Computed values

We ran G0W0 with the Wannier-Mott model (from r2SCAN) on tetragonal Mg<sub>5</sub>Te<sub>4</sub>S (I-4m2, #119) (remark: with the binding by the Wannier-Mott model) and found that its theoretical G0W0+BSE optical gap is 3.83 eV and its energy of the lowest-lying direct excitonic state at the G₀W₀+BSE level is 3.83 eV.
We ran G0W0 with the Bethe-Salpeter equation (from r2SCAN) on tetragonal LiMgGaF<sub>6</sub> (P4<sub>2</sub>nm, #102) and found that its theoretical G0W0+BSE optical gap is 9.91 eV, its energy of the lowest-lying direct excitonic state at the G₀W₀+BSE level is 9.91 eV and its theoretical exciton binding energy included in the optical gap is 1.75 eV.